We ran PBEsol+D3(BJ) on ordered Hg₀.₅Zn₀.₅O (110) in I4̄2d, tetragonal (t_film = 7.0 Å) and found that its calculated smallest direct gap is 1.178 eV.